Computed values

| Crystal | Case | Functional | Remark | Defect-induced Zr 3d BE shift in the initial-state approximation (one atom, 1.9 Å from the defect center) [eV] | Defect-induced Hf 4f BE shift in the initial-state approximation (one atom, 2.2 Å from the defect center) [eV] | Defect-induced ΔE_B(O 1s) (initial state, one atom 2.4 Å from the defect center, lower of 2 distinct values there) [eV] | Defect-induced chemical shift of the oxygen 1s binding energy (initial state, one atom, higher-valued of 2 environments at 2.4 Å from the defect centre) [eV] | Defect-induced O 1s BE shift in the initial-state approximation (one atom, 2.6 Å from the defect center) [eV] | Defect-induced O 1s BE shift in the initial-state approximation (one atom, 2.8 Å from the defect center) [eV] |
|---|---|---|---|---|---|---|---|---|---|
| non-crystalline Hf0.5Zr0.5O2 layer over a non-crystalline SiO2 underlayer | interstitial H (charge -2; spin moment 1 μB; 4.5 Å into the amorphous Hf0.5Zr0.5O2 from the interface; nearest its centre are H at 0.0 Å, Zr at 1.9 Å and Hf at 2.2 Å) in a stack | PBEsol on HSE06 geometries | atoms' shifts narrowly missed their lab check; one small model of the interface; includes a wider rearrangement of the stack | -0.68 | -0.26 | -0.12 | 0.03 | -0.41 | -0.28 |